Computed values

CuHg2GaTe4 in I-42m, #121, (0 0 1) face by r2SCAN+rVV10 → surface energy per unit area 0.32 J m-2
Mg2CuAgSb2 in I-4c2, #120, temperature: 300 by Boltzmann equation in the hybrid HSE06 → mean phonon Γ/ω (HSE06, 300 K) 4.2 %, proportion of κ_lat carried by interband phonon tunnelling at 300 K in HSE06 26 %